Calculated properties

crystal, space group, method, calculated E_gap [eV]
orthorhombic Sc3C, No. 71, DFT-HSE06, 0.00
Nb2WMoC4, P3m1, r2SCAN+SOC, 0.00